Relaxed structures from a DFT study of the gas-phase protolysis ReF6 + HN(CH3)2 → Re(N(CH3)2)F5 + HF

They can include metastable forms and fragments. Learned potentials proposed many of the starting structures.

A free molecule (2 C, 5 F, 6 H, 1 N and 1 Re atoms, doublet), relaxed in ωB97X-D3(BJ):
15
pbc="F F F"
Re -0.41 1.388 -0.395
C 0.072 -1.485 -0.818
H -0.623 -2.248 -0.433
H 1.079 -1.928 -0.895
H -0.258 -1.163 -1.812
N 0.108 -0.356 0.101
C 0.574 -0.694 1.439
H 0.563 0.189 2.087
H -0.08 -1.47 1.87
H 1.601 -1.09 1.38
F -1.374 1.595 1.175
F 1.085 2.118 0.421
F -0.934 3.135 -0.892
F 0.529 1.265 -1.989
F -1.931 0.744 -1.237

The reactants' complex (2 C, 6 F, 7 H, 1 N and 1 Re atoms, doublet), relaxed in ωB97X-D3(BJ):
17
pbc="F F F"
Re -0.238 1.55 -0.287
F 0.191 1.158 -2.053
F -1.72 0.405 -0.244
F 0.441 3.277 -0.458
F 1.582 1.463 0.23
F -1.702 2.566 -0.846
F -0.596 1.868 1.51
C -0.098 -1.578 -0.928
H 0.009 -1.218 -1.958
H -1.156 -1.752 -0.708
H 0.463 -2.517 -0.801
N 0.441 -0.565 0.005
H 1.436 -0.465 -0.173
C 0.272 -0.974 1.418
H 0.793 -0.261 2.067
H 0.681 -1.985 1.566
H -0.799 -0.971 1.659
